1. GeSi3 (P3m1), (11-20) surface, 5.8 Å film, hydrogen-capped: DFT (PBE) electron affinity 2.78 eV
2. (110)-oriented ordered Sn₀.₅Ge₀.₅Te surface (P4/mmm), 6.1 Å film: DFT (PBEsol) electron affinity 3.61 eV
3. (100)-oriented theta-Al₂O₃ surface (C2/m), 5.8 Å film: HSE06 hybrid DFT electron affinity 2.29 eV [measured: Al2O3 (amorphous): electron affinity = 3 eV]
4. (112̄0)-oriented ordered Sn₀.₂₅Si₀.₂₅Ge₀.₅ surface (R3m), 8.2 Å film, hydrogen-capped: DFT (PBE) electron affinity 3.49 eV
5. HfZrS₂Se₂ (Cm), nanosheet, 2 layers: PBE+D3(BJ) electron affinity 5.16 eV
6. Ga2AlAsSb2 (P3m1), (11-20) surface, 8.5 Å film: DFT (PBE) electron affinity 3.77 eV
7. (100)-oriented ordered Al₀.₅Ga₀.₅N surface (Pca2₁), 5.5 Å film: DFT (PBEsol) electron affinity 3.58 eV
8. In2PAs (P213), (001) surface, 3.7 Å film: HSE06 hybrid DFT electron affinity 3.35 eV
9. (010)-oriented SnS surface (Pnma), 6.0 Å film: DFT-LDA electron affinity 4.29 eV [measured: SnS (Pnma): electron affinity = 3.65 eV (single crystal, 300 K, XPS and IPES)]
10. (100)-oriented MgSiO₃ surface (C2/m), 6.2 Å film: vdW-DF electron affinity 2.77 eV
11. Ga2AlAs3 (Imm2), (010) surface, 12.1 Å film: DFT (PBEsol) electron affinity 4.26 eV
12. (110)-oriented chalcopyrite BeSiAs₂ surface (I4̄2d), 7.5 Å film: DFT (PBEsol) electron affinity 4.81 eV